Computed values

the surface reaction CH2CHCH_ads → CH2CH_ads + CH_ads at the N/Ti-terminated (100) surface of TiN was studied in r2SCAN+rVV10//rev-vdW-DF2 (remark: the same calculation in rev-vdW-DF2 missed its lab check), where its barrier height from the adsorbed reactant to the transition state equals 1.91 eV.
The reaction H(g) → H(surface) on H adsorbed on clean NbN(100), coverage 2.6 nm⁻² (surface area of 0.78 nm² per cell) was studied in r2SCAN+rVV10 (remark: not checked against measurements), where its mean ΔE_rxn from zero up to this coverage equals -2.38 eV.
Within binary-encounter-Bethe (BEB) theory on G0W0 levels//ωB97X-D3(BJ), gaseous Ru(allyl)Cl(CO)3 (name: (allyl)tricarbonylchlororuthenium) (remark: not checked against measurements) is found to have an electron-impact total ionization cross section (TICS) at 70 eV of 26.1 Å², an electron-impact total ionization cross section (TICS) at 100 eV of 25.7 Å², an electron-impact total ionization cross section (TICS) at 200 eV of 21.0 Å², an electron-impact total ionization cross section (TICS) at 500 eV of 12.6 Å² and an electron-impact total ionization cross section (TICS) at 1000 eV of 7.70 Å².
The point defect Pd_Ga in GaN (uncharged, 3 unpaired e⁻) was studied in HSE06 (partly with r2SCAN force constants) + T-matrix (remark: not checked against measurements; leaves out scattering by the defect's spin or reorientation), where its lowest phonon resonance frequency (sharp or broad resonance) in the scattering phase shifts equals 3.4 THz.
Within r2SCAN with half a core hole, an O atom (neighbours Ga at 1.92 Å (which has 4 O), Ga at 1.97 Å (4 O), In at 2.18 Å (5 O); 2.51 Å from the defect) at an O vacancy (charge +2; the missing O was bonded to 1 In and 2 Ga; nearest metals Ga at 2.3 Å, In at 2.3 Å, Ga at 2.8 Å, Ga at 3.2 Å and Ga at 3.2 Å) in amorphous In-Ga-Zn oxide (In:Ga:Zn = 1:3:2) (1 eV broadening, energy scale calibrated to ZnO's measured peak) (remark: such values missed their lab check; a learned potential made the glass) is found to have an O K-edge onset energy (σ = 0.25 Mb) of 531.52 eV, a center of gravity of the O K-edge absorption from 528 to 548 eV of 538.77 eV, a X-ray absorption peak energy Ep (O K edge, 1st of 5 peaks) of 533.2 eV, an E_peak (O K-edge XAS, 2nd of 5 peaks) of 535.0 eV, an oxygen K-edge NEXAFS peak position (3rd peak out of 5) of 536.7 eV and a photon energy of the 4th of 5 absorption maxima at the oxygen K edge of 540.0 eV.
Within HISS, C on Si's site next to interstitial Na in diamond cubic Si (Fd-3m) (net spin 0 μB at charge +1 and 1 μB at charge 0) (remark: one charge is never the lowest (negative U); the pair isn't bound at some charges; this method missed its lab check) is found to have a (0/+) donor level above the valence band of 1.25 eV and a donor ionization energy (0/+) of 0.17 eV.
a regular germanium-germanium bond close to the Ge(001)/nitrided GeO2 interface (1.1 Å into the Ge from interface 2, at a site bonded to 3 Ge + 1 N, Fermi level at the VBM of Ge) was studied in r²SCAN (remark: one site in one model; its rebonding leaves an atom further out short of a bond; not checked against measurements), where its charge-state +1 formation energy measured from the as-built neutral site equals 1.34 eV.
Zr_1 on Rh(111) was studied in r2SCAN+rVV10 (remark: this method missed its lab check on metal adatoms; the slab's magnetism may be an artefact), where its E_ads (vs. isolated atom, negative = bound) equals -7.479 eV.
an antiparallel bilayer of MgBr2 on ZrSe2 in AbC AcB stacking (sites lettered from the bottom, anions in capitals, strained to a common lattice) was studied in r2SCAN+rVV10 (remark: not checked against measurements), where its interlayer distance between facing atomic planes equals 3.232 Å, its ΔV (top vacuum − bottom vacuum) equals 120.7 mV, its interlayer shear phonon frequency with the layers treated as rigid equals 15.1 cm^-1, its ω_LBM (rigid layers) equals 30.9 cm^-1 and its 2D electron density lost by the bottom layer to the top layer equals -2.81 ×10¹² cm⁻².
Within PBEsol at r2SCAN's lattice, C on N's site next to a vacancy of N in BN (F-43m) (charge +1, Cs symmetry) is found to have a minimum C-B bond distance at the defect site of 1.495 Å.
Within HSE06 on r2SCAN geometries, C substituting for N at an a-type threading edge dislocation (TED) in AlN (P6_3mc) (Burgers vector 1/3⟨11-20⟩, line along [0001], glide plane (1-100), core structure: 4 ring, one defect per 10.0 Å of line) (remark: the same calculation in r2SCAN missed its lab check in Si) is found to have a binding energy to the dislocation (positive = attractive) at a Fermi level 0.5 eV above the VBM of 4.22 eV and a binding energy to the dislocation (positive = attractive) at a Fermi level 3.72 eV above the VBM of 1.97 eV.
Within r²SCAN, Ge_Si substitutional defect at a 90° Shockley partial with Si core in SiC (F-43m) (Burgers vector 1/6⟨112⟩, line along ⟨110⟩, glide plane (111), core structure: glide set, with the double-period reconstruction, one defect per 12.3 Å of line) (remark: this method missed its lab check in Si) is found to have a binding energy to the dislocation in charge state 0 (positive = attractive) of 0.30 eV.
Al_Hf–Sc_Hf in ferroelectric orthorhombic HfO2 (charge -1, spin 1/2, about C1 symmetry, nucleus: Sc with 7 O at 2.04 to 2.57 Å, part of the defect, 2.57 Å from the atom with the most spin) was studied in HSE06 (remark: not checked against measurements; this charge is never the stable one; the electron may be partly the host's own), where its e²qQ/h of ⁴⁵Sc equals -19.8 MHz and its quadrupole asymmetry parameter equals 0.81.
Within LDA, SrHfO3 (perovskite, 8 f.u. cell, 1 Na in place of Sr, 1 F in place of O) (0 K clamped monodomain response, lowest-energy atomic arrangement found, zero-stress geometry in Pm, axes apc ≤ bpc ≤ cpc) (remark: not checked against measurements) is found to have a differential permittivity along a averaged over fields from −1 to +1 MV/cm of 28.0, an a-axis polarisation induced by a field of 1 MV/cm in the less polarisable sense of 2.39 μC/cm2, an energy-storage density W at E = 1 MV/cm (E ∥ a, stiffer sense) of 1.19 J/cm³, a field-induced polarization along a at 1 MV/cm (softer sense) of 2.39 μC/cm2 and an energy storage density at 1 MV/cm along the a axis, in the softer sense of 1.21 J/cm³.
Mn on In's site at the coherent twin boundary on (111) in InP (F-43m) (a rotation twin, charge -1) was studied in r2SCAN (VASP) (remark: not checked against measurements; a relaxation didn't converge; uncertain by about 0.005 eV from the potential step across the fault), where its dopant segregation energy at the site closest to the fault plane, taken from the side of the polar fault with the lower dopant energy, negative values meaning segregation is favored equals 0.005 eV and its dopant segregation energy at the most favorable site near the fault, taken from the side of the polar fault with the lower dopant energy, negative values meaning segregation is favored equals -0.001 eV.
Within r2SCAN+rVV10 + transition-state theory with a kT/h prefactor, the oxygen vacancy near the interface between amorphous Al2O3 and SnO(001) (6.0 Å into the amorphous Al2O3 from interface 1, total charge +1, reaction: H in the O vacancy → the vacancy + H on a nearby anion) (remark: one path at one site in one model; not checked against measurements) is found to have a log10 of the forward rate constant (s⁻¹) from the ZPE-corrected barrier at 125 °C of -18.8 and a log10 of the forward rate constant (s⁻¹) from the ZPE-corrected barrier at 400 °C of -5.6.